{"compound": "F6Sn2Sr", "space_group": "C2/c", "system": "mobile electrons", "method": "HSE06 + spin-orbit coupling", "Seebeck coefficient at 600 K and a carrier concentration of 1e+18 cm⁻³ [μV K⁻¹]": -696, "Seebeck coefficient at 600 K and a carrier concentration of 1e+19 cm⁻³ [μV K⁻¹]": -498, "Seebeck coefficient at 600 K and a carrier concentration of 1e+20 cm⁻³ [μV K⁻¹]": -302, "Seebeck coefficient at 600 K and a carrier concentration of 1e+21 cm⁻³ [μV K⁻¹]": -118}
{"compound": "beta-tin(II) selenide", "system": "mobile electrons", "method": "r2SCAN + spin-orbit coupling", "remark": "The undoped crystal's own electrons and holes change the coefficient by 10 μV/K or more up to 10¹⁹ per cm³ at 600 K and up to 10¹⁹ at 900 K, and the second set's often at heavier doping and lower temperature too. Those values, of which some even have their sign reversed, hang on the gap, and on giving electrons and holes the same relaxation time. r2SCAN usually makes a gap too narrow. HSE06 gives these bands a gap of 0.45 eV", "peak relaxation-time-normalized power factor at 300 K with S at least 100 μV K⁻¹ in absolute value [×10¹⁰ W/(m K² s)]": 6.0, "peak relaxation-time-normalized power factor at 600 K with S at least 100 μV K⁻¹ in absolute value [×10¹⁰ W/(m K² s)]": 19, "peak relaxation-time-normalized power factor at 900 K with S at least 100 μV K⁻¹ in absolute value [×10¹⁰ W/(m K² s)]": 90}
{"compound": "As2LaO2YZn2", "space_group": "P4mm", "method": "DFT-r2SCAN", "u_rms of As along c at 298 K [Å]": 0.092, "root-mean-square displacement of arsenic perpendicular to the c axis at 298 K [Å]": 0.094, "u_rms of O along c at 298 K [Å]": 0.095, "root-mean-square displacement of oxygen perpendicular to the c axis at 298 K [Å]": 0.078}
{"compound": "Cd3MgO4", "space_group": "P-43m", "system": "mobile electrons", "method": "HSE06 + spin-orbit coupling", "Seebeck coefficient at 900 K and a carrier concentration of 1e+18 cm⁻³ [μV K⁻¹]": -458, "Seebeck coefficient at 900 K and a carrier concentration of 1e+19 cm⁻³ [μV K⁻¹]": -265, "Seebeck coefficient at 900 K and a carrier concentration of 1e+20 cm⁻³ [μV K⁻¹]": -104}